DFT results

Q: What does hybrid DFT (HSE06) give for tetragonal EuZn2Sn2 (100) (space group P4/nmm, No. 129) (9.1 Å film) (remark: doubtful: it includes the strain energy of another functional's geometry)?
A: The surface energy per unit area is 0.6 J/m2.

Task: estimate the DFT (PBEsol) result for cubic BaMg3 (110) (space group Fm-3m, No. 225) (5.5 Å film).
Answer: surface energy per unit area 0.5 J/m2

Task: estimate the hybrid DFT (HSE06) result for a neutral vanadium-on-Hf antisite defect (site 2 of 2) in orthorhombic Hf2TiVO8 (space group Pmmm, No. 47) (36-atom cell).
Answer: computed E_gap (HOMO-LUMO) 1.958 eV, net spin magnetic moment per cell 4 μB and maximum atom-resolved spin moment 0.916 μB

Task: estimate the DFT (PBEsol) result for rhombohedral BaNiSn2 (space group R-3m, No. 166).
Answer: C13 39.45 GPa, C33 72.13 GPa, C44 39.34 GPa, Poisson's ratio from the Hill-averaged bulk and shear moduli 0.270, polycrystalline longitudinal sound velocity 3.796 km s⁻¹ and transverse elastic wave velocity in the polycrystal 2.130 km s⁻¹

Task: estimate the DFT-LDA result for trigonal SrLaCu2Sb2 (11-20) (space group P-3m1, No. 164) (4.4 Å film) (remark: doubtful: it includes the strain energy of another functional's geometry).
Answer: surface energy per unit area 1.1 J/m2

Q: What does SevenNet-l3i5+D3(BJ) (machine-learned potential) give for BeSiSb2 (space group I-42d)?
A: The C44 is 39.20 GPa, the Poisson's ratio from the Hill-averaged bulk and shear moduli is 0.336, the polycrystalline longitudinal sound velocity is 4.888 km s⁻¹, the transverse elastic wave velocity in the polycrystal is 2.428 km s⁻¹ and the Debye temperature ΘD from the average sound velocity is 281.9 K.

Task: estimate the r2SCAN+rVV10 result for the point defect P_{O} (site 1 of 4) in mullite-type Bi2Fe4O9 (1 in 18) (remark: not the ground state; doubtful: the result may owe much to the strain of another method's geometry).
Answer: net spin magnetic moment per cell 36.92 μB

Q: What does hybrid DFT (HSE06) give for tetragonal Sc5RhIn4 (110) (space group P4/mmm, No. 123) (8.9 Å film)?
A: The maximum atom-resolved spin moment is 0.180 μB.

Task: estimate the HSE03+SOC result for hcp tin (11-20) (space group P63/mmc, No. 194) (10.1 Å film).
Answer: E_vac − EF 4.0 eV
Experimentally, Sn (β, I41/amd) has a work function of 4.5 eV (outgassed surface, photoelectric threshold).

Task: estimate the DFT (r2SCAN) result for tetragonal Ti2TaFe (110) (space group P4/mmm, No. 123) (6.3 Å film).
Answer: electronic DOS in a window of about ±0.2 eV centered on the Fermi energy 0.798 states/eV per atom

Task: estimate the HISS result for the neutral point defect V_{C} in tetragonal Ge4SiC (space group I-4m2, No. 119) (30-atom cell).
Answer: electronic DOS in a window of about ±0.4 eV centered on the Fermi energy 0.171 states/eV per atom

Q: What does DFT-LDA give for hexagonal CaZnSi (11-20) (space group P63/mmc, No. 194) (10.4 Å film)?
A: The electronic DOS in a window of about ±0.2 eV centered on the Fermi energy is 0.284 states/eV per atom.

Q: What does DFT (PBEsol) give for monoclinic ordered In0.6Al0.4P (space group C2/m, No. 12)?
A: The electronic DOS in a window of about ±0.2 eV centered on the Fermi energy is 0.437 states/eV per atom, the VRH shear modulus G is 37.69 GPa, the VRH Young's modulus is 99.47 GPa, the Poisson's ratio from the Hill-averaged bulk and shear moduli is 0.319, the polycrystalline longitudinal sound velocity is 5.357 km s⁻¹ and the transverse elastic wave velocity in the polycrystal is 2.760 km s⁻¹.

Q: What does hybrid DFT (HSE06) give for the point defect Li_{Mn} in AlB2-type manganese diboride (space group P6/mmm, No. 191) (1 in 8) (remark: not the ground state)?
A: The electronic DOS in a window of about ±0.4 eV centered on the Fermi energy is 0.251 states/eV per atom, the spin polarization near the Fermi level is 33.08 %, the net spin magnetic moment per cell is 20.69 μB and the maximum atom-resolved spin moment is 3.493 μB.

Task: estimate the PET-MAD-S 1.6+D3(BJ) (machine-learned potential) result for a freestanding sheet of orthorhombic palladium phosphide sulfide (space group Pbcn, No. 60) (2 layers).
Answer: cleaving energy 0.5 J/m2

Task: estimate the rev-vdW-DF2 result for the neutral point defect V_{Ba} in tetragonal Ba2CuGa3Al4 (space group P-4m2, No. 115) (30-atom cell, from the pure elements) (remark: doubtful: it includes the strain energy of another functional's geometry).
Answer: formation energy E_f 3.3 eV